DFT results

Compound  Symmetry  Functional  Calculated minimum vertical band gap [eV]
CaAgSeCl  R-3m  HSE06+D3  2.631